DFT results

Cu2InGaTeS3 (space group P1, #1); r²SCAN; ρ: 5.07 g cm⁻³; energy relative to the most stable decomposition products: 50 meV/atom; cohesive energy Ec: 3.57 eV/atom
LiCuAl2Te4 (space group I-4, #82); r²SCAN+rVV10; ρ: 4.69 g cm⁻³; energy relative to the most stable decomposition products: 10 meV/atom; cohesive energy Ec: 3.51 eV/atom
Ba2Cu2CoO2S2 (space group I4/mmm, #139); r²SCAN; ρ: 5.95 g cm⁻³; energy relative to the most stable decomposition products: 90 meV/atom; cohesive energy Ec: 4.67 eV/atom
Y2InSi2 (space group P4/mbm, #127); optB86b-vdW; ρ: 5.39 g cm⁻³; energy relative to the most stable decomposition products: 14 meV/atom; total density of states (TDOS) at EF: 0.34 per eV per atom
HoAsO4 (space group I41/a, #88); r²SCAN+rVV10; ρ: 7.41 g cm⁻³; energy relative to the most stable decomposition products: -313 meV/atom
PdAu4In2 (space group I4/mmm, #139); r²SCAN; ρ: 14.67 g cm⁻³; energy relative to the most stable decomposition products: 47 meV/atom; cohesive energy Ec: 3.44 eV/atom; total density of states (TDOS) at EF: 0.28 per eV per atom
Zr2Se3S3 (space group Pm, #6); r²SCAN+rVV10; ρ: 4.67 g cm⁻³; energy relative to the most stable decomposition products: 50 meV/atom; cohesive energy Ec: 4.97 eV/atom
Cd3Te2S (space group P3m1, #156); r²SCAN; ρ: 5.44 g cm⁻³; energy relative to the most stable decomposition products: 46 meV/atom; cohesive energy Ec: 2.39 eV/atom